With PBE0-D3(BJ)//ωB97X-D3(BJ), we obtain for gaseous CoH(chd)⁻ (quartet, anion of: (1,3-cyclohexadiene)hydridocobalt) (remark: the doublet is spin-contaminated, so the true gap may differ much; a ground state's spin is unsure) a relative electronic energy of the doublet state (quartet = 0) of 0.14 eV.

Calculations on gaseous IrI⁺ (quartet, cation of: iridium monoiodide) with PBE0-D3(BJ)//ωB97X-D3(BJ) (remark: the doublet is spin-contaminated, so the true gap may differ much; the ion may have a lower form) yield a relative electronic energy of the doublet state (quartet = 0) of 0.47 eV.

Calculations on gaseous NiOCl (name: chlorooxonickel) with B2GP-PLYP-D3(BJ)//ωB97X-D3(BJ) (remark: the doublet is spin-contaminated, so the true gap may differ much) yield a relative electronic energy of the doublet state (quartet = 0) of 0.14 eV.